Computed values

According to DFT-LDA, perovskite SrTiO3 with 3 Sn for Ti in 8 formula units (one quasi-random cell, stress-free, space group P1, pseudocubic axes a ≤ b ≤ c) (remark: not checked against measurements) has a lattice constant a of 3.897 Å, a lattice constant b of 3.899 Å, a lattice constant c of 3.935 Å, a volume per formula unit of 59.77 Å³, a mean bond angle at the anions that join octahedra of 165.2 degrees and a largest deviation of a cell angle from 90° of 0.3 degrees.
At the ωB97M-V//ωB97X-D3(BJ) level, the reactant-side complex (gas-phase insertion, PtCl2(CO)2 + SiCl2 → Pt(SiCl3)Cl(CO)2) (spin-zero state) (remark: not checked against measurements) shows an enthalpy at 298 K relative to the separated reactants of -36.0 kJ/mol.
At the collision-limit rate theory on ωB97M-V//ωB97X-D3(BJ) level, the gas-phase formation of NbHF$_{4}$ and BH$_{2}$F from NbF$_{5}$ and BH$_{3}$ via ligand exchange (remark: not checked against measurements; no saddle was found, and the real rate may be far lower) shows a log10 of an upper bound on the rate constant in cm³ molecule⁻¹ s⁻¹ (100 °C, high-pressure limit) of -9.6, a log10 of an upper bound on the rate constant in cm³ molecule⁻¹ s⁻¹ (200 °C, high-pressure limit) of -9.4, a log10 of an upper bound on the rate constant in cm³ molecule⁻¹ s⁻¹ (300 °C, high-pressure limit) of -9.3 and a log10 of an upper bound on the rate constant in cm³ molecule⁻¹ s⁻¹ (400 °C, high-pressure limit) of -9.2.
At the vdW-DF2 level, Nb(OEt)5 adsorbed on bare Cu(111) (coverage 0.67 × 10¹⁴ cm⁻², molecular state) (remark: the same calculation in r2SCAN+rVV10 missed its lab check; counts from the monomer, though the vapour can be largely dimers) shows an adsorption energy (negative if bound) of -0.77 eV.